Computed values

Compound & Space group & Case & Theory & Remark & Result \\
\hline
Li2CaAg2As2 & R-3m & (10-11) surface, 3.7 Å film & DFT (r2SCAN) & - & average nearest-neighbor distance 2.637 Å; separation of the film's two opposite outermost atomic planes 3.541 Å; shortest interatomic distance 2.557 Å \\
wolframite-type GaTaO4 & P2/c & (001) surface, 12.4 Å film & DFT (PBEsol) & - & surface energy σ 1.5 J m-2 \\
HfPd3Al2 & #164 & substitutional Au on the Pd site (next to 7 Al, 1 Hf and 6 Pd), 1/18 substitution & DFT (PBEsol) & - & energy of substitution 0.9 eV \\
CaMg2Au2 & #123 & neutral Mg-site vacancy, 30 atoms per supercell & DFT (r2SCAN) & - & average outward movement of the atoms coordinating the defect site -0.143 Å; greatest distance moved by any host atom 0.431 Å \\
Zn2InAl2 & #139 & - & PET-OMat-S (machine-learned potential) & - & compression modulus 55 GPa \\
KLiZnO2 & C2/m & (100) surface, 9.3 Å film & MACE-MPA-0 (machine-learned potential) & - & surface energy σ 0.5 J m-2 \\
CdZn2Te3 & C2221 & neutral Te vacancy (next to 2 Cd and 2 Zn), 24-atom cell, from the pure elements & DFT (r2SCAN) & - & E_f 2.8 eV \\
NbPtSi2 & #129 & - & DFT (PBEsol) & - & D(E) averaged from about 0.4 eV below to about 0.4 eV above E_F 0.453 states/eV per atom \\
ordered In0.5Ga0.5S & #11 & (010) surface, 9.2 Å thick layer & HISS & - & electron affinity χ 3.3 eV \\
Ba3MoO6 & #12 & - & PET-OMat-S (machine-learned potential) & - & Hill shear modulus 19.32 GPa; Young's modulus (Voigt–Reuss–Hill average) 54.05 GPa; VRH Poisson's ratio 0.399; longitudinal acoustic velocity (polycrystalline average) 4.475 km/s; v_t (polycrystal) 1.836 km/s; Θ_D (elastic) 238.3 K \\
ordered ZrS0.5Se1.5 & #2 & - & PET-MAD-S 1.6 (machine-learned potential) & doubtful: it includes the strain energy of another functional's geometry & E_form -1.6 eV per atom \\
Mg2GaAl3O8 & R3m & neutral Mg-on-Al antisite, 56-atom cell & DFT (r2SCAN) & - & net magnetic moment of the simulation cell (spin only) 1 μB; highest spin magnetic moment among all atomic sites 0.175 μB \\
Fr2AsOF5 & I4mm & (100) surface, 12.7 Å film & DFT-LDA & - & electron affinity χ 2.8 eV \\
Hf3VSe6Te2 & #6 & - & TASK & - & D(E) averaged from about 0.4 eV below to about 0.4 eV above E_F 0.397 states/eV per atom; spin polarization near E_F 62.81 %; highest spin magnetic moment among all atomic sites 1.977 μB \\
Ca2Ir2GaSi & #99 & neutral Ir on the Ca site (8-fold site), 24 atoms per supercell & r2SCAN+SOC & - & D(E) averaged from about 0.4 eV below to about 0.4 eV above E_F 0.369 states/eV per atom \\
V5Sb4 & #87 & (110) surface, 20.7 Å thick layer & DFT-LDA & - & WF 4.6 eV \\
Sc5Ti3N8 & #166 & substitutional Ta on the Sc site (site 3 of 3), 1/10 substitution & DFT (PBEsol) & - & energy of substitution 1.5 eV \\
InGa2Al3P6 & #5 & (100) surface, 17.6 Å thick layer & hybrid DFT (HSE06) & - & E_vac − E_VBM 6.0 eV \\
Mg3PtPd2Zn3 & P-62m & Sn substituting for Zn, 1 in 9 & DFT (r2SCAN) & - & D(E) averaged from about 0.4 eV below to about 0.4 eV above E_F 0.336 states/eV per atom \\
AlB3N3As & #6 & neutral N-site vacancy (site 1 of 3), 32-site supercell, all Δμ = 0 relative to the elemental phases & DFT (r2SCAN) & - & E_f 3.0 eV \\
Mg3Cd4S4Se3 & #1 & substitutional Te on the S site (next to 1 Cd and 3 Mg), 1/8 substitution & PET-OMat-S (machine-learned potential) & - & energy of substitution 1.0 eV \\
LiAg4Cu & #38 & - & hybrid DFT (HSE06) & - & E_form 0.0 eV per atom \\
TaTi2O6 & P-31m & (11-20) surface, 7.4 Å film & DFT (r2SCAN) & - & WF 4.5 eV \\
Sc2Pt9Ni & #123 & substitutional Ti on the Sc site, 1/4 substitution & vdW-DF2 & doubtful: it includes the strain energy of another functional's geometry & energy of substitution 0.9 eV \\